Simulation summary

crystal & space group & case & method & remark & work function Φ [eV] \\
\hline
In₃Te & Pnma & (0 0 1)-oriented surface, 16.1 Å thick film & DFT-PBEsol & - & 3.96 \\
In3AsS2 & Immm & (010) surface, 11.1 Å film & TASK & - & 3.58 \\
plutonium sesquioxide & P-3m1 & (0001)-oriented surface, 11.7 Å thick film & vdW-DF2 & doubtful & 3.65 \\
TaRu₅ & P-62m & (10-10)-oriented surface, 12.3 Å thick film & DFT-PBEsol & - & 4.60 \\
Mg₂Ga & P6₃/mmc & (0001)-oriented surface, 14.4 Å thick film & PBEsol+D3(BJ) & - & 3.85 \\
IrAl₃ & P4₂/mnm & (1 0 0)-oriented surface, 16.3 Å thick film & DFT (LDA) & - & 4.74 \\
LaPtPdIn & R3m & (11-20)-oriented surface, 4.6 Å thick film & DFT-PBEsol & - & 3.87 \\
PdAu₄In & C2/m & (1 0 0)-oriented surface, 4.3 Å thick film & r2SCAN+SOC & - & 5.10 \\